DFT-HSE06 run on beta-Si3N4 [#176], osmium substituting for silicon, charge +1, spin 1/2, about Cs symmetry, nucleus: Si with 4 N at 1.73 Å, 5.36 Å from the atom with the most spin, mean of 2 alike (remark: the isotropic part lacks core polarization) finished: ²⁹Si A-tensor principal component of least magnitude = -2.13 MHz, ²⁹Si A-tensor principal component of second-largest magnitude = -2.15 MHz, ²⁹Si principal hyperfine coupling constant of largest magnitude = -3.19 MHz
DFT-HSE06 run on diamond cubic Si, sodium-gold pair (Na_{i}–Au_{Si}), charge +1, spin 1/2, about Cs symmetry, nucleus: Si with 4 Si at 2.35 to 2.47 Å and 1 Na at 2.77 Å, 4.46 Å from the atom with the most spin, mean of 2 alike (remark: the ground state is unsure; the isotropic part lacks core polarization) finished: ²⁹Si A-tensor principal component of least magnitude = -6.79 MHz, ²⁹Si A-tensor principal component of second-largest magnitude = -7.23 MHz, ²⁹Si principal hyperfine coupling constant of largest magnitude = -14.1 MHz
DFT-HSE06 run on 4H-SiC, chlorine-boron pair (Cl_{C}–B_{Si}), 4H polytype, charge -1, spin 1/2, on the hexagonal site of C and the quasi-cubic site of Si, about C1 symmetry, nucleus: Si with 4 C at 1.88 to 1.89 Å, 2.68 Å from the atom with the most spin (remark: rough, as it's sensitive to the k-mesh; the isotropic part lacks core polarization) finished: ²⁹Si A-tensor principal component of least magnitude = -31.0 MHz, ²⁹Si A-tensor principal component of second-largest magnitude = -31.0 MHz, ²⁹Si principal hyperfine coupling constant of largest magnitude = -34.9 MHz
DFT-HSE06 run on Si2N2O [#36], cobalt substituting for silicon, charge -1, spin 2, about C1 symmetry, nucleus: Si with 1 O at 1.59 Å and 3 N at 1.73 to 1.74 Å, 3.16 Å from the atom with the most spin (remark: the isotropic part lacks core polarization) finished: ²⁹Si A-tensor principal component of least magnitude = -4.58 MHz, ²⁹Si A-tensor principal component of second-largest magnitude = -4.68 MHz, ²⁹Si principal hyperfine coupling constant of largest magnitude = -7.34 MHz
DFT-HSE06 run on zircon-type HfSiO4, silicon-silicon pair (Si_{Hf}–Si_{Hf}), charge +2, spin 1, about C1 symmetry, nucleus: Si with 4 O at 1.60 to 1.70 Å, 1.7 Å from the atom with the most spin (remark: the isotropic part lacks core polarization) finished: ²⁹Si A-tensor principal component of least magnitude = 15.5 MHz, ²⁹Si A-tensor principal component of second-largest magnitude = 16.6 MHz, ²⁹Si principal hyperfine coupling constant of largest magnitude = 17.3 MHz
DFT-HSE06 run on ZrSiO4 [I41/amd], Al on Si's site, charge 0, spin 1/2, about Cs symmetry, nucleus: Si with 4 O at 1.62 to 1.64 Å, 3.98 Å from the atom with the most spin (remark: a lower, rearranged state exists; the isotropic part lacks core polarization) finished: ²⁹Si A-tensor principal component of least magnitude = 0.73 MHz, ²⁹Si A-tensor principal component of second-largest magnitude = 1.32 MHz, ²⁹Si principal hyperfine coupling constant of largest magnitude = 1.38 MHz
DFT-HSE06 run on zinc blende SiGe, gallium-gallium pair (Ga_{Si}–Ga_{Si}), an ordered alloy, charge -1, spin 1/2, about C2v symmetry, nucleus: Si with 4 Ge at 2.39 to 2.41 Å, 4.58 Å from the atom with the most spin, mean of 4 alike (remark: the cell is far too small for this state; the isotropic part lacks core polarization) finished: ²⁹Si A-tensor principal component of least magnitude = 1.48 MHz, ²⁹Si A-tensor principal component of second-largest magnitude = 3.87 MHz, ²⁹Si principal hyperfine coupling constant of largest magnitude = 4.25 MHz
DFT-HSE06 run on cubic GaAs, vacancy-silicon pair (V_{As}–Si_{Ga}), charge +1, spin 1/2, about Cs symmetry, nucleus: Si with 3 As at 2.39 Å, part of the defect and with the most spin (remark: this charge is never the stable one; the isotropic part lacks core polarization) finished: ²⁹Si A-tensor principal component of least magnitude = -500 MHz, ²⁹Si A-tensor principal component of second-largest magnitude = -500 MHz, ²⁹Si principal hyperfine coupling constant of largest magnitude = -632 MHz